Q: What does r²SCAN+rVV10 give for a full inhibitor layer of iodoethane (bound by EtI → C2H5* + I*) on Cu (111), bare (1.48 nm² surface unit cell, packing density 2.7 molecules/nm²)?
A: The mean interatomic distance of the C-Cu bonds to the surface is 2.26 Å, the mean Q_Bader of a molecule's largest adsorbed fragment is -0.33 e and the inhibitor-induced change in the dipole moment of the cell, relative to the uninhibited surface, positive if its positive end points away from the surface is 0.63 e Å.